[r2SCAN+rVV10] BaSe in Pm-3m, (111) surface, ending in half a plane of Se over Ba: mean in-plane tensile surface stress = 0.6 N/m
[r2SCAN] (001) TiAu surface in #123, terminated by a half-occupied layer of Au over Ti: E_vac − E_F = 4.3 eV
[r2SCAN+rVV10 with HSE06 band edges] Sn3TeSe8 in #166, Co on the Sn site: number of unpaired spins in charge state 0 = 1, number of unpaired spins in charge state -1 = 0.00
[r2SCAN] (10-10) K3Nb3O6(BO3)2 surface in #189, terminated by a half-occupied layer of O over K, from the bulk band edges: VBM depth below vacuum = 7.2 eV
[HSE06] cubic Y2O3 in Ia-3, Ca on Y's site next to interstitial H (remark: the host may rearrange around Ca_Y(+1)): pair binding energy (isolated defects minus complex) for Fermi level at the host's own trapped hole's level = 0.01 eV
[r2SCAN with HSE06 band edges] Li4Ta3NbO12 in R3, Ti on Ta's site, site 3a at 0 0 0.89, in the growth that favours it most (remark: further charges may be stable): defect formation energy at mid-gap = 0.33 eV
[r2SCAN] (01-12) 57R-SiC surface in #160, terminated by SiC (out of Si3C3) over SiC (out of Si4C4), a half-occupied layer of Si4C4, Si4C4, Si3C3 (out of Si4C4) and Si3C3: E_vac − E_F = 5.1 eV; vs measured: SiC (hexagonal (listed as wurtzite), P63mc): work function 4.4 eV
[r2SCAN+rVV10] RbSn2Br5 in I4/mcm, (001) surface, ending in half a plane of Rb over 2 Br: outward displacement of the outermost Rb atoms relative to the slab centre = -0.33 Å
[HSE06] AgAlTe2 in #122, I on the Te site: (0/1+) thermodynamic transition level above the valence band edge = 1.73 eV, (0/1+) thermodynamic transition level below the conduction band edge = 0.39 eV, (1−/0) thermodynamic transition level above the valence band edge = 1.73 eV, (1−/0) thermodynamic transition level below the conduction band edge = 0.38 eV
[HSE06] TlTaOBr4 in #5: computed band gap of the monolayer = 2.36 eV
[HSE06] (101) LaMnSbO surface in #129, terminated by Sb over MnO, from the bulk band edges: VBM depth below vacuum = 4.9 eV
[r2SCAN+rVV10] PtxPd1−xTe2 (x = 0.75) in #164, random alloy: formation energy per atom = -0.4 eV/atom
[r2SCAN with HSE06 band edges] HfSnSi2O7 in #5, vacant Hf site (remark: further charges may be stable): zero-phonon line energy E_ZPL for capture of an electron by the defect with charge -3 = 1.67 eV, lattice reorganization energy λ (e⁻ capture, initial q = -3) = 0.99 eV, average phonon energy for electron capture in charge state -3 = 73 meV, classical energy barrier to non-radiative electron capture by the defect in charge state -3 = 0.12 eV, E_em (radiative e⁻ capture, initial charge -3) = 0.68 eV, PL band width W(300 K) for electron capture by the -3 state = 0.67 eV
[r2SCAN+rVV10 with HSE06 band edges] SbAsSe3 in Pnma, Sn on As's site (remark: further charges may be stable): (1−/1+) thermodynamic transition level above the valence band edge = 0.72 eV, (1−/1+) thermodynamic transition level below the conduction band edge = 0.21 eV
[HSE06] monoclinic ZrO2 in P21/c, C on O's site next to Sc on Zr's site: net magnetic moment of the defect with charge +5 = 0 μB, net magnetic moment of the defect with charge +1 = 2 μB, net magnetic moment of the defect with charge -3 = 0 μB
[r2SCAN+rVV10] CdTe1−xSex (x = 0.514) in #216, random alloy: ⟨d_NN(Cd–Te)⟩ = 2.81 Å, ⟨d_NN(Cd–Se)⟩ = 2.66 Å